ZnSiO3 (Pm-3m)
functional: rigid-ion Morse (force field)
vL (polycrystal): 8.481 km s⁻¹
polycrystalline shear wave velocity: 4.704 km s⁻¹
Debye temperature from elastic wave velocities: 745.8 K